Calculated properties

compound & case & theory & remark & O 1s BE shift (initial state only) vs. mean O BE of the defect-free film [eV] & initial-state O 1s core-level binding energy shift relative to the same atom in the defect-free structure [eV] \\
\hline
low-density amorphous InGaZnO$_4$ (5.24 g/cm³) & O atom (bonded to 1 Ga and 2 Zn; 2.98 Å from the defect) at an O vacancy holding one H (charge -1; as H on metal; the missing O was bonded to 2 Ga and 1 Zn; nearest metals Ga at 1.7 Å, Ga at 1.8 Å, Zn at 3.1 Å, Zn at 3.3 Å and In at 3.4 Å) & DFT (r2SCAN) & not checked against measurements; a learned potential made the glass; metals trap two of the electrons, and in HSE06 such forms are almost never as stable as charge +1; without the cell's charged background, about 0.2 eV higher per unit of positive charge; with the core hole its sign may differ & -0.17 & -0.03 \\